threefold vacancy beside Ti and Sc in polar HfO2 at Δμ(O) = −4.5 eV was studied in HSE06 (remark: Fermi level 2 eV below the conduction edge), where its defect formation energy equals 1.56 eV.